Computed values

With ωB97M-V//r2SCAN+rVV10 with a CCSD(T) cluster correction, we obtain for the etch step (*O)2SiF2 + HCOOH(g) → (*O)SiF2(OCHO) + *OH (HCOOH breaking the Si-O back bond) on α-quartz SiO2(0001) with 9.7 geminal silanols per nm² (1.44 nm² cell) (remark: r2SCAN+rVV10 missed its lab check on barriers) an activation barrier (from the adsorbed state) of 1.93 eV, a transition-state energy (relative to the separated reactants) of 1.23 eV and a reverse barrier of 0.59 eV.

Calculations on the reaction Mo(C6H6)2 → Mo(C6H6)* + C6H6 at a full inhibitor layer of acetic acid (bound by AcOH + NH2* → C2H3O2* + NH3; 4.3 per nm²) on a-Si3N4 with 4.3 NH2/nm² and 4.3 NH/nm² (supercell area of 1.16 nm²) with optB88-vdW//r2SCAN+rVV10 (remark: not checked against measurements; from a constrained structure, not a true saddle; its edge-sharing tetrahedra may be unusually reactive; one patch of a glass that a learned potential made; the slab has a lower form; the true top may be higher) yield an activation barrier (from the adsorbed state) of 1.31 eV.